First-principles data

N1 Ti1 (space group Fm-3m), La diffusion by exchange with a vacancy, substitutional on the Ti site, paired with a Ti vacancy, chemical potentials limited by the elemental phases or spontaneous vacancy formation, competing compounds neglected | RPBE on r2SCAN geometries (remark: the same calculation in r2SCAN missed its lab check; diffusion in real samples may be far faster) | Ti-rich activation energy for diffusion via equilibrium vacancies: 4.69 eV | N-rich activation energy for diffusion via equilibrium vacancies: 2.92 eV
Ho-doped tetragonal (P42/nmc) ZrO2 with Ho on 18.8% of cation sites and compensating vacancies on 4.69% of O sites, zero external stress, random alloy modelled by one Zr26Ho6O61 SQS | r2SCAN meta-GGA (remark: the same calculation in r2SCAN+rVV10 missed its lab check; the polar phase is strongly distorted; a more distorted form of the stress-free polar phase is lower; the tetragonal cell has distorted in this method; nearer to cubic than to tetragonal) | ΔE relative to the polar Pca2_1 phase: -65.7 meV per formula unit
β-Si3N4, P–P complex (P_Si–P_Si), net magnetization 1 μB (q = +1), 0 μB (q = 0), metastable geometry for q = +1 | r2SCAN meta-GGA (remark: it has rearranged away from the named sites; one charge is never the lowest (negative U); such values missed their lab check) | Franck–Condon relaxation energy in charge state +1 after a vertical transition from charge state 0: 1.15 eV | Huang-Rhys parameter for charge state +1, from the relaxed geometry of charge state 0: 24 | ħω_eff, charge state q = +1, along the +1/0 configuration coordinate: 42 meV | Franck–Condon relaxation energy in charge state 0 after a vertical transition from charge state +1: 1.50 eV | Huang-Rhys parameter for charge state 0, from the relaxed geometry of charge state +1: 28 | ħω_eff, charge state q = 0, along the +1/0 configuration coordinate: 49 meV
Al2O3 on Ga-terminated GaAs(001), added Mg atom (bonded to 3 O at 1.95 to 2.08 Å and 1 As at 2.50 Å; at the interface) at a Ga dangling bond (backed by two As and one O) with Mg in place of the Ga (charge 0; at the interface) in a stack | PBEsol ΔSCF on HSE06 geometries (remark: atoms' shifts narrowly missed their lab check; one small model of the interface; includes a wider rearrangement of the stack; atoms move off their sites; the defect has rebonded away from its first site) | magnesium 2p core-electron binding energy (ref. GaAs VBM, single-line experimental calibration): 49.58 eV
C on Ga's site with added H near the interface of Al2O3 on cation-terminated In0.5Ga0.5As(001), 2.9 Å deep in In0.5Ga0.5As, from interface 1 at its cation-terminated top (001) face bordering Al2O3 | HSE06 hybrid DFT (remark: one site in one model; includes a wider rearrangement of the stack; the defect moves or rebonds away from this site; not checked against measurements) | energy gained by binding H, relative to interstitial H 7.3 Å into In0.5Ga0.5As, for E_F at the In0.5Ga0.5As valence-band edge: 1.70 eV | binding energy (positive if bound) relative to interstitial H 7.3 Å into the In0.5Ga0.5As, Fermi level at mid-gap of In0.5Ga0.5As: 1.94 eV | dissociation energy to interstitial H 7.3 Å inside the In0.5Ga0.5As, Fermi level at the bottom of the In0.5Ga0.5As conduction band: 2.46 eV
MgZn3Se4 (space group P-43m), Ru on Mg's site, an ordered alloy | DD-RSH-CAM | upper limit of the stable charge-state range: 2 e | q_min (lowest stable charge state): -1 e
Al3 As4 In1 (space group P-43m), substitutional Sr impurity at the In site (Sr_In), chemically ordered alloy, elemental reservoirs (Δμ_i = 0 for all species) | rev-vdW-DF2 with HSE06 band edges (remark: not checked against measurements) | E_form (E_F at midgap): 0.47 eV | most stable charge state with the Fermi level at midgap: -1 e
oxygen vacancy (V_O) in amorphous indium scandium oxide with In:Sc = 5:1, avg. of 3 O sites, NN = 4 In | HSE06 hybrid DFT (remark: a learned potential made the glass; not checked against measurements; the RPA puts such levels lower in energy; leaves out sites that trap nothing; at some sites another trap is over 1 eV lower) | E_c − ε(0/2+): -0.09 eV | E_CBM − ε(+2/0), with any energy-lowering hop made in each charge state: -0.28 eV | E_CBM − E(+2/0) with both charge states at the same site: 0.00 eV
diffusion of the pair of substitutional Cl and a vacancy on N sites along the (10-12) twin boundary in WC-type TaN | GGA-PBEsol (remark: not checked against measurements) | E_m along [1-210]: 3.47 eV | E_m along [10-1-1]: 5.16 eV
SiO2/Si(111), Si atom (bonded to 1 H at 1.59 Å and 3 Si at 2.33 to 2.34 Å; bonded to the added H; 7.4 Å into the Si from the interface) at interstitial H (charge +1; 9.0 Å into the Si from the interface) in a stack | HSE06 ΔSCF (remark: atoms' shifts narrowly missed their lab check; one small model of the interface; the frozen core made Si's shifts 12% too large in test molecules) | Si 2p core-level shift (CLS) referenced to the same atom in the defect-free cell: 1.15 eV
amorphous Ga2O3, O atom (bonded to 3 Ga; 3.85 Å from the defect) at interstitial H (charge +1; as a hydroxyl; nearest metals Ga at 2.3 Å, Ga at 2.6 Å, Ga at 2.7 Å, Ga at 2.7 Å and Ga at 2.9 Å) | r2SCAN meta-GGA (remark: not checked against measurements; a learned potential made the glass; without the cell's charged background, about 0.2 eV higher per unit of positive charge; with the core hole its sign may differ) | initial-state ΔBE(O 1s) vs. the O mean in the defect-free film: -0.02 eV | initial-state oxygen 1s core-electron binding energy minus that of the same atom without the defect: 0.04 eV
HfO2 (space group Pca21), F on O's site next to Sc on Hf's site, charge -1, spin 1/2, on the O site with 3 Hf at a mean 2.10 Å, about C1 symmetry, nucleus: Hf with 7 O at 2.06 to 2.25 Å, 3.44 Å from the atom with the most spin | HSE06 hybrid DFT (remark: hardly checked against measurements for such a metal; this charge is never the stable one; the electron may be partly the host's own; the orbital term is left out, and may be large; the isotropic part lacks core polarization) | smallest-magnitude principal value of the ¹⁷⁷Hf hyperfine tensor: -5.73 MHz | hafnium-177 hyperfine interaction tensor eigenvalue with the middle absolute value: -10.8 MHz | largest-magnitude principal value of the ¹⁷⁷Hf hyperfine tensor: -11.7 MHz
amorphous indium gallium zinc oxide with an atomic ratio of In:Ga:Zn = 2:3:1, O atom (bonded to 1 In and 2 Ga; 2.88 Å from the defect) at an O vacancy (charge +2; the missing O was bonded to 1 In, 1 Ga and 1 Zn; nearest metals Zn at 1.7 Å, Ga at 1.9 Å, In at 2.3 Å, Ga at 3.5 Å and Ga at 3.8 Å) | r2SCAN meta-GGA (remark: such values missed their lab check; a learned potential made the glass) | nuclear quadrupole coupling constant C_Q of ¹⁷O: 5.11 MHz | EFG asymmetry parameter η: 0.66
a W vacancy near the interface of amorphous Al2O3 on monolayer WSe2, 3.2 Å into the monolayer WSe2 from interface 2, at a site bonded to 6 Se | HSE06+D3(BJ) (remark: one site in one model) | total spin magnetic moment (q = 0): 0.00 Bohr magnetons | minimum Se–Se distance across the vacancy (q = 0): 3.21 Å
N3 Nb4 (space group I4/mmm), Li diffusion by exchange with a vacancy, substituting for Nb, as a complex with a vacant Nb site | PBEsol on r2SCAN geometries (remark: the same calculation in r2SCAN missed its lab check) | extrinsic diffusion activation energy (fixed vacancy concentration): 3.46 eV
CH3N(C)CH2CH(CH3)O* → CH3N(C)CH2C(CH3)O* + H* on Ni(111) | harmonic transition-state theory on rev-vdW-DF2 (remark: this method missed its lab check on barriers) | log10(k_f/s⁻¹) at 200 °C: 4.2 | log10(k_f/s⁻¹) at 300 °C: 5.9 | log10(k_f/s⁻¹) at 400 °C: 7.1 | common logarithm of the rate constant of the back reaction in s⁻¹ per site, at 300 °C and unit coverages: 7.4
N2H4* → NH2NH* + H* on Ru(10-15) with 1.2 nm⁻² of preadsorbed 1,3-cyclohexadiene, 1.69 nm² cell, chd: 1,3-cyclohexadiene | rev-vdW-DF2 (remark: this method missed its lab check on clean surfaces' barriers) | transition-state energy relative to the adsorbed reactant: 0.66 eV | reverse reaction barrier with respect to separately adsorbed products: 1.46 eV
zinc blende SiGe, substitutional Mn impurity at the Si site (Mn_Si), an ordered alloy, charge +1, spin 1, about Td symmetry, nucleus: Si with 4 Ge at 2.40 Å, 7.86 Å from the atom with the most spin, mean of 12 alike | HSE06 hybrid DFT (remark: may be spin-contaminated) | spin-up minus spin-down electron count in the atom's Voronoi cell: -0.013 electrons | integrated p spin density inside the atomic PAW sphere: -0.005 electrons | d contribution to the site's PAW-sphere spin magnetisation: -0.001 electrons
wurtzite AlN (space group P63mc), Be–Y complex (Be_Al–Y_Al), charge 0, spin 1/2, about C1 symmetry, nucleus: Al with 4 N at 1.84 to 1.94 Å, 1.94 Å from the atom with the most spin | HSE06 hybrid DFT | e²qQ/h of ²⁷Al: 7.95 MHz | EFG asymmetry parameter η: 0.89 | spin-up minus spin-down electron count in the atom's Voronoi cell: 0.000 electrons | s contribution to the site's PAW-sphere spin magnetisation: -0.002 electrons | integrated p spin density inside the atomic PAW sphere: -0.005 electrons | d contribution to the site's PAW-sphere spin magnetisation: 0.003 electrons
PtCl2(CO)2 + In(CH3)3 → Pt(CH3)Cl(CO)2 + In(CH3)2Cl (gas-phase ligand exchange) | r2SCAN-D4//ωB97X-D3(BJ) (remark: not checked against measurements) | reaction enthalpy ΔH_r (298 K): -99.2 kJ mol⁻¹
amorphous indium gallium oxide with an atomic In:Ga ratio of 2:1, O atom (bonded to 3 In; 3.55 Å from the defect) at an O vacancy (charge +2; the missing O was bonded to 3 In and 1 Ga; nearest metals In at 2.3 Å, Ga at 2.4 Å, In at 2.5 Å, In at 3.2 Å and Ga at 3.5 Å) | r2SCAN meta-GGA (remark: such values missed their lab check; a learned potential made the glass) | nuclear quadrupole coupling constant C_Q of ¹⁷O: 5.48 MHz | EFG asymmetry parameter η: 0.60
the reaction CuO(Cp)* → CuO* + (Cp)* on Cu(111) | harmonic transition-state theory on rev-vdW-DF2 (remark: this method missed its lab check on barriers) | log10(k_f/s⁻¹) at 200 °C: 6.3 | log10(k_f/s⁻¹) at 300 °C: 7.4 | log10(k_f/s⁻¹) at 400 °C: 8.2 | common logarithm of the rate constant of the back reaction in s⁻¹ per site, at 300 °C and unit coverages: 10.3
Al(CH3)2 adsorbed on the mixed aluminum/iridium-terminated (110) face of IrAl already covered with 7.8 chlorine atoms per square nanometer, supercell area of 1.02 nm² | rev-vdW-DF2 (remark: this method missed its lab check on clean surfaces) | formation energy relative to Al(s), CH4(g) and H2(g): -0.17 eV
GaSb (F-43m) with Bi replacing 3.12% of the Sb atoms (5.5×10²⁰ cm⁻³), ordered neutral dopants, r2SCAN+rVV10 lattice parameters of the pristine host, spin-orbit coupling neglected | LAK on r2SCAN geometries (remark: not checked against measurements) | dopant scattering strength for electrons 0.14 eV from the band edge at scattering vector 0.89 Å⁻¹, as rms matrix element times cell volume: 31 eV Å³
shorted Hf0.5Zr0.5O2-based FeCAP (Pca21 phase, (111) orientation) with Pt(111) electrodes, 6 cation planes thick, ordered alloy, fcc Pt strained to fit the film, abrupt single-domain model, polarization counted from cubic fluorite, with 1/2 O removed and 1/2 N added for each outermost cation at its top interface, polarized away from the top interface | PBEsol on r2SCAN+rVV10 geometries (remark: not checked against measurements; an energy is sensitive to the k-mesh; an electrode reconstructed in the reference capacitor; includes any change in the interface's reconstruction) | energy change from the stoichiometric interface (relative to O2 and N2 at 0 K, uncorrected): 2.88 eV per O replaced
Cd1 Mg3 Te4 (space group P-43m), substitutional In impurity at the Cd site (In_Cd), ordered alloy | DD-RSH-CAM (remark: a charge may not be stable; this method missed its lab check on levels) | emission bandwidth at 300 K for hole capture by a center of charge 0: 0.40 eV
amorphous indium zinc oxide with an atomic In:Zn ratio of 1:5, O atom (bonded to 1 In and 2 Zn; 2.81 Å from the defect) at an O vacancy (charge 0; the missing O was bonded to 1 In and 3 Zn; nearest metals Zn at 1.7 Å, Zn at 1.7 Å, Zn at 1.7 Å, In at 2.5 Å and In at 3.4 Å) | LAK on r2SCAN geometries (remark: such values missed their lab check; a learned potential made the glass) | nuclear quadrupole coupling constant C_Q of ¹⁷O: 3.22 MHz
amorphous indium gallium zinc oxide with an atomic ratio of In:Ga:Zn = 3:2:1, O atom (bonded to 1 In and 2 Ga; 3.83 Å from the defect) (the lower in shift of 2 such) at an O vacancy holding one H (charge +1; as H on metal; the missing O was bonded to 1 In, 1 Ga and 1 Zn; nearest metals Ga at 1.8 Å, In at 2.1 Å, Zn at 2.3 Å, Ga at 3.1 Å and In at 3.7 Å) | r2SCAN meta-GGA (remark: not checked against measurements; a learned potential made the glass; without the cell's charged background, about 0.2 eV higher per unit of positive charge; with the core hole its sign may differ) | initial-state ΔBE(O 1s) vs. the O mean in the defect-free film: -0.17 eV | initial-state oxygen 1s core-electron binding energy minus that of the same atom without the defect: 0.01 eV
TiC (space group Fm-3m), Sb migration by the vacancy mechanism, on C's site, paired with a vacancy of C | PBEsol on r2SCAN geometries (remark: not checked against measurements; activation energies built on it missed their lab check) | barrier to long-range 3D migration: 2.90 eV | peak energy of the highest impurity–vacancy exchange step, measured from the most strongly bound impurity–vacancy pair: 1.92 eV
amorphous indium gallium zinc oxide with an atomic ratio of In:Ga:Zn = 1:3:6, O atom (bonded to 1 In and 4 Zn at 1.96 to 2.60 Å), non-defective cell, melt-quench realization 5 | HSE06 on r2SCAN geometries (remark: such values missed their lab check; a learned potential made the glass) | nuclear quadrupole coupling constant C_Q of ¹⁷O: 1.36 MHz
α-cristobalite SiO2(101) with 4.9 single silanols per nm², band of the O-H stretch of weakly hydrogen-bonded OH bonded to Si (the higher in wavenumber of 2 such; one mode per cell) at the reacting site before the step Hf-O-H* + AlMe3 → Hf-O-AlMe2* + CH4 (earlier: HfCl4 binds at O-H and loses Cl as HCl, then H2O replaces the grafted group's Cl with OH, releasing HCl (three times)), 1.6 nm² cell | r2SCAN+rVV10 (remark: such values missed their lab check in r2SCAN+rVV10) | harmonic vibrational frequency: 3777 cm^-1 | vibrational wavenumber in the harmonic approximation with hydrogen exchanged for deuterium: 2751 cm^-1
gas-phase dissociation AcOnBu → CH3CH2CH2CH2O + CH3CO, parent molecule: butyl acetate | CCSD(T)//ωB97X-D3(BJ) (remark: not checked against measurements) | BDE at 0 K: 4.27 eV